DFT results

Within CHGNet 0.3.0+D3(BJ) (machine-learned potential), As$_{2}$SSe$_{2}$ (No. 166) (ε$_{biax}$ = +3% in the (0001) plane) is found to have an E(ε) − E(0) of 4.783 meV/atom and an average in-plane stress (tensile positive) of 1.261 GPa.
Within SevenNet-l3i5 (machine-learned potential), BaIrF$_{6}$ (No. 166) (ε$_{biax}$ = -1.5% in the (11$\bar{2}$0) plane) is found to have an E(ε) − E(0) of 1.987 meV/atom and an average in-plane stress (tensile positive) of -1.446 GPa.
ordered Ge$_{0.75}$Si$_{0.25}$ (No. 156) (ε$_{biax}$ = -2% in the (0001) plane) was studied in r2SCAN, where its E(ε) − E(0) equals 12.17 meV/atom and its average in-plane stress (tensile positive) equals -4.439 GPa.
Sn$_{3}$GeS$_{2}$Se$_{6}$ (No. 156) (uniaxial strain ∥ [1$\bar{1}$00]: +1.2%) was studied in SevenNet-0+D3(BJ) (machine-learned potential), where its E(ε) − E(0) equals 0.739 meV/atom and its uniaxial tensile stress (negative in compression) equals 0.818 GPa.
B2Al4P5As (P3m1) (+1.5% biaxial strain in the (0001) plane) was studied in N12, where its E(ε) − E(0) equals 4.574 meV/atom and its average in-plane stress (tensile positive) equals 2.881 GPa.
Within r²SCAN+D3(BJ), HfZrTi$_{2}$S$_{8}$ (No. 156) (uniaxial strain ∥ [11$\bar{2}$0]: -3%) is found to have an E(ε) − E(0) of 8.869 meV/atom and a uniaxial tensile stress (negative in compression) of -4.652 GPa.
Within MACE-MPA-0 (machine-learned potential), SrSnV$_{2}$O$_{8}$ (No. 164) (ε$_{biax}$ = -3% in the (11$\bar{2}$0) plane) is found to have an E(ε) − E(0) of 10.77 meV/atom and an average in-plane stress (tensile positive) of -3.418 GPa.
Within PBEsol+D3(BJ), Al$_{3}$GaSb$_{2}$Bi$_{2}$ (No. 42) (uniaxial strain ∥ [010]: -3%) is found to have an E(ε) − E(0) of 6.480 meV/atom and a uniaxial tensile stress (negative in compression) of -2.338 GPa.
Within MACE-MPA-0 (machine-learned potential), La2CoRh2Ni (C2/m) (-0.8% uniaxial strain along [010]) is found to have an E(ε) − E(0) of 0.387 meV/atom and a uniaxial tensile stress (negative in compression) of -0.870 GPa.
CaCdZn$_{2}$S$_{4}$ (No. 38) (uniaxial strain ∥ [100]: -1.5%) was studied in r2SCAN, where its E(ε) − E(0) equals 1.053 meV/atom and its uniaxial tensile stress (negative in compression) equals -0.968 GPa.
B20 PtAl (P213) (+2.4% uniaxial strain along [111]) was studied in MACE-MPA-0 (machine-learned potential), where its E(ε) − E(0) equals 4.462 meV/atom and its uniaxial tensile stress (negative in compression) equals 3.936 GPa.
Mg4ZnO5 (Immm) (-1% biaxial strain in the (010) plane) was studied in rigid-ion Morse (force field), where its E(ε) − E(0) equals 2.035 meV/atom and its average in-plane stress (tensile positive) equals -3.546 GPa.